Computed values

ordered YTiSi₀.₅Ge₀.₅ (Imma) was studied in r2SCAN, where its Si–neighbour distance averaged over the 9 closest atoms equals 2.879 Å.